DFT results

[DFT-r2SCAN] melt-quenched amorphous InGaZnO₄ (quench rate 270 K/ps), Ga atom (neighbours O at 1.80, 1.88 and 1.89 Å; H at 1.61 Å; nearest metal Zn at 2.88 Å; 1.61 Å from the defect) at an O vacancy holding one H (charge +1; as H on metal; the missing O was bonded to 1 In and 2 Ga; nearest metals Ga at 1.8 Å, Ga at 2.0 Å, In at 2.5 Å, In at 3.2 Å and Zn at 3.2 Å) (remark: not checked against measurements; a learned potential made the glass; includes a lasting rearrangement of the glass; without the cell's charged background, about 0.2 eV higher per unit of positive charge; with the core hole its sign may differ): initial-state ΔBE(Ga 1s) vs. the Ga mean in the defect-free film = 0.88 eV, initial-state ΔBE(Ga 1s) vs. the same atom without the defect = 0.60 eV
[DFT-r2SCAN] amorphous indium gallium zinc oxide with an atomic ratio of In:Ga:Zn = 4:2:3, Ga atom (bonded to 5 O; 3.50 Å from the defect) at an O vacancy holding one H (charge +1; as H on metal; the missing O was bonded to 3 In; nearest metals In at 2.0 Å, In at 2.2 Å, In at 2.2 Å, Ga at 3.0 Å and Zn at 3.1 Å) (remark: not checked against measurements; a learned potential made the glass; without the cell's charged background, about 0.2 eV higher per unit of positive charge; with the core hole its sign may differ): initial-state ΔBE(Ga 1s) vs. the Ga mean in the defect-free film = 0.06 eV, initial-state ΔBE(Ga 1s) vs. the same atom without the defect = 0.04 eV
[DFT-r2SCAN] Ga₂O₃ with an amorphous structure, Ga atom (bonded to 4 O; 3.55 Å from the defect) at an O vacancy holding one H (charge -1; as H on metal; the missing O was bonded to 4 Ga; nearest metals Ga at 1.9 Å, Ga at 2.1 Å, Ga at 2.2 Å, Ga at 2.3 Å and Ga at 3.2 Å) (remark: not checked against measurements; a learned potential made the glass; metals trap two of the electrons, and in HSE06 such forms are almost never as stable as charge +1; without the cell's charged background, about 0.2 eV higher per unit of positive charge; with the core hole its sign may differ): initial-state ΔBE(Ga 1s) vs. the Ga mean in the defect-free film = 0.14 eV, initial-state ΔBE(Ga 1s) vs. the same atom without the defect = -0.12 eV
[DFT-r2SCAN] amorphous In-Ga-O with In:Ga = 1:1, Ga atom (bonded to 4 O; 3.98 Å from the defect) at an O vacancy holding one H (charge +1; as H on metal; the missing O was bonded to 2 In and 1 Ga; nearest metals Ga at 1.7 Å, In at 2.1 Å, In at 2.8 Å, Ga at 3.1 Å and Ga at 3.2 Å) (remark: not checked against measurements; a learned potential made the glass; without the cell's charged background, about 0.2 eV higher per unit of positive charge; with the core hole its sign may differ): initial-state ΔBE(Ga 1s) vs. the Ga mean in the defect-free film = 0.03 eV, initial-state ΔBE(Ga 1s) vs. the same atom without the defect = -0.05 eV